{"compound": "InGaZnO4 with an amorphous structure", "system": "O atom (bonded to 1 Ga and 3 Zn; 2.65 Å from the defect) at an O vacancy holding one H (charge -1; as H on metal; the missing O was bonded to 2 In and 2 Zn; nearest metals Zn at 1.6 Å, Zn at 2.2 Å, In at 2.3 Å, In at 2.6 Å and Zn at 3.1 Å)", "method": "HSE06 on r²SCAN geometries", "remark": "such values missed their lab check; a learned potential made the glass; it may ionize in a larger cell; metals trap two of the electrons, and in HSE06 such forms are almost never as stable as charge +1; includes a lasting rearrangement of the glass", "¹⁷O C_Q [MHz]": 2.66}